DFT results

Q: What does DFT (PBEsol) give for tetragonal Hf₀.₅Zr₀.₅O₂ (P42/nmc) doped with nitrogen on 3.12% of the anion sites, charge-balanced by oxygen vacancies on 1.56% of the O sites (Hf₁₆Zr₁₆O₆₁N₂ SQS supercell, one configuration, matched to the polar phase's (001) plane at 0% biaxial strain, own lowest-energy orientation) (remark: the same calculation in r2SCAN+rVV10 missed its lab check; the tetragonal cell is distorted, and is tetragonal only on average; linear only in small fields)?
A: The ⟨ε^S⟩, static relative permittivity is 48.9, the static ε^S_33 in the film frame, with the fourfold axis in the film plane is 77.6, the lowest principal static κ at fixed strain is 20.9, the second-largest principal static permittivity at constant strain is 48.2 and the ε_max^S (static, largest principal value) is 77.7.

Task: estimate the hybrid DFT (HSE06) result for tetragonal (P42/nmc) ZrO2 with Sr on 6.25% of the cation sites and compensating vacancies on 3.12% of the O sites, with the dopants filling adjacent cation planes in turn, normal to the polar phase's c axis (stress-free, Zr30Sr2O62 cell) (remark: the same calculation in r2SCAN+rVV10 missed its lab check; the tetragonal cell is distorted, and is tetragonal only on average).
Answer: ⟨ε^S⟩, static relative permittivity 31.9, lowest principal static κ at fixed strain 27.8, second-largest principal static permittivity at constant strain 32.0 and ε_max^S (static, largest principal value) 35.8

Task: estimate the hybrid DFT (HSE06) result for monoclinic P21/c ZrO₂ doped with 9.38% Ce on the cation sites (fully relaxed Zr₂₉Ce₃O₆₄ supercell, one special quasi-random structure).
Answer: ⟨ε^S⟩, static relative permittivity 20.4, lowest principal static κ at fixed strain 17.7, second-largest principal static permittivity at constant strain 21.0 and ε_max^S (static, largest principal value) 22.7

Q: What does r²SCAN+rVV10 with PBEsol's Born charges and ε∞ give for Ga-doped rutile TiO₂ with 2 Ga replacing Ti and 1 O vacancy per 8 formula units (most stable structure found, P1 symmetry, monodomain (101) film epitaxially constrained to SnO₂, axes referred to ideal rutile, evaluated at fixed strain and 0 K) (remark: this method missed its lab check; for one orientation of the dopants; the cell is polar, so this may be a frozen ferroelectric's response; undoped rutile TiO2 comes out much too soft)?
A: The isotropic average of the static dielectric tensor is 78.5, the static out-of-plane permittivity is 56.9, the zero-frequency relative permittivity along a is 87.1, the static permittivity ε_b is 86.4 and the static ε_r along c is 62.1.